| Crystal | System | Theory | Remark | Result |
|---|---|---|---|---|
| amorphous InGaZnO4 | O atom (neighbours Ga at 1.84 Å (which has 4 O), Zn at 1.91 Å (4 O), Zn at 2.24 Å (4 O), In at 2.27 Å (5 O)), defect-free, quenched sample 2, 1 eV broadening, energy scale calibrated to ZnO's measured peak | LAK with a full core hole on r²SCAN geometries | not checked against measurements; a learned potential made the glass | cross section at the 1st of 2 maxima in the O K-edge NEXAFS spectrum 1.09 Mb; X-ray absorption cross-section σ at the 2nd of 2 O K-edge peaks 0.97 Mb |
| amorphous In-Ga-Zn oxide (In:Ga:Zn = 2:2:1) | O atom (neighbours Zn at 1.89 Å (which has 4 O), In at 2.05 Å (6 O), In at 2.12 Å (6 O)), defect-free, quenched sample 3, 1 eV broadening, energy scale calibrated to ZnO's measured peak | r²SCAN with a full core hole | not checked against measurements; a learned potential made the glass | cross section at the 1st of 3 maxima in the O K-edge NEXAFS spectrum 1.06 Mb; X-ray absorption cross-section σ at the 2nd of 3 O K-edge peaks 0.72 Mb; σ<sub>abs</sub> at the 3rd of 3 O K-edge peaks 0.52 Mb |
| amorphous form of In<sub>2</sub>O<sub>3</sub> | O atom (of a hydroxyl; neighbours In at 2.19 Å (which has 5 O), In at 2.25 Å (5 O), In at 2.54 Å (6 O); H at 0.978 Å; 0.98 Å from the defect) at interstitial H (charge +1; as a hydroxyl; nearest metals In at 2.6 Å, In at 2.6 Å, In at 2.6 Å, In at 3.1 Å and In at 3.5 Å), 1 eV broadening, energy scale calibrated to ZnO's measured peak | r²SCAN with a full core hole | not checked against measurements; a learned potential made the glass | cross section at the 1st of 2 maxima in the O K-edge NEXAFS spectrum 1.58 Mb; X-ray absorption cross-section σ at the 2nd of 2 O K-edge peaks 0.83 Mb |
| amorphous InGaZnO_x (In/Ga/Zn molar ratio 2/1/2) | O atom (of a hydroxyl; neighbours In at 2.21 Å (which has 6 O), In at 2.32 Å (6 O), In at 2.34 Å (5 O); H at 0.993 Å; 0.99 Å from the defect) at interstitial H (charge +1; as a hydroxyl; nearest metals In at 2.5 Å, Ga at 2.7 Å, In at 2.7 Å, In at 2.9 Å and Ga at 2.9 Å), 1 eV broadening, energy scale calibrated to ZnO's measured peak | r²SCAN with half a core hole | not checked against measurements; a learned potential made the glass | cross section at the 1st of 2 maxima in the O K-edge NEXAFS spectrum 0.88 Mb; X-ray absorption cross-section σ at the 2nd of 2 O K-edge peaks 1.43 Mb |